{"compound": "CaGeTe2", "space_group": "R-3m, no. 166", "method": "PBEsol", "mean atomic volume [Å3/atom]": 28.7}
{"compound": "VIrSn", "space_group": "F-43m", "method": "HSE06", "mean atomic volume [Å3/atom]": 18.3}
{"compound": "Sr2InSi", "space_group": "Amm2, no. 38", "method": "PET-OMAD-S (machine-learned potential)", "mean atomic volume [Å3/atom]": 30.8}
{"compound": "Mg6S5Te", "space_group": "Cm, no. 8", "method": "r2SCAN", "mean atomic volume [Å3/atom]": 24.3}